{"compound": "decomposition of surface-bound CH3CH(CH3)OH to surface-bound CH3CH(CH2)OH and H on Ir(111) with 7.8 coadsorbed Cl atoms per nm²", "system": "supercell area of 1.03 nm²", "method": "harmonic transition-state theory on r2SCAN+rVV10//rev-vdW-DF2", "remark": "the same calculation in rev-vdW-DF2 missed its lab check on clean surfaces' barriers; the layer rearranges into a higher form than its reference, and a lower one may exist; the search may have missed a lower arrangement of the layer; may be too fast, as any rise to the separated fragments isn't counted", "log10 k_fwd (s⁻¹) at 200 °C": 2.3, "log10 k_fwd (s⁻¹) at 300 °C": 4.0, "log10 k_fwd (s⁻¹) at 400 °C": 5.2, "log10 of the unblocked reaction probability per gas-surface encounter at 300 °C (no blocking by the layer)": -7.9}
{"compound": "cyclo[CH2CH2CHCHCH2CHCHCH]_ads → cyclo[CH2CHCHCH2CHCHCHCH]_ads + H_ads at the rhodium (100) surface", "method": "harmonic transition-state theory on RPBE//rev-vdW-DF2", "log10 k_fwd (s⁻¹) at 200 °C": 9.5, "log10 k_fwd (s⁻¹) at 300 °C": 10.0, "log10 k_fwd (s⁻¹) at 400 °C": 10.3, "300 °C reverse rate constant per site at unit coverages, log10(k/s⁻¹)": 5.3}
{"compound": "the reaction NH3* + F* → NH2* + HF* on Mo(321) precovered with 10.8 F per nm²", "system": "1.11 nm² cell", "method": "harmonic transition-state theory on rev-vdW-DF2", "remark": "this method missed its lab check on clean surfaces' barriers; a lower minimum lies just before the saddle", "log₁₀(k1/s⁻¹), forward step, per site with θ = 1 for each adsorbed reactant, T = 200 °C": 3.3, "log₁₀(k1/s⁻¹), forward step, per site with θ = 1 for each adsorbed reactant, T = 300 °C": 4.9, "log₁₀(k1/s⁻¹), forward step, per site with θ = 1 for each adsorbed reactant, T = 400 °C": 6.0}
{"compound": "*HCHO → *CH2 + *O on C2H5*-precovered Ru(0001), 5.9 C2H5* nm⁻²", "system": "supercell area of 1.02 nm²", "method": "harmonic transition-state theory on r2SCAN+rVV10//rev-vdW-DF2", "remark": "the same calculation in rev-vdW-DF2 missed its lab check on clean surfaces' barriers", "log10 k_fwd (s⁻¹) at 200 °C": 3.8, "log10 k_fwd (s⁻¹) at 300 °C": 5.5, "log10 k_fwd (s⁻¹) at 400 °C": 6.7}